Calculated properties

r2SCAN+D4 predicts that LaOI in P4/nmm has a ΔE_vac across an isolated layer of 0.00 eV.

r2SCAN+rVV10 gives Mg(HF)2(BF4)2 in P21/c a ΔE_vac across an isolated layer of 0.00 eV.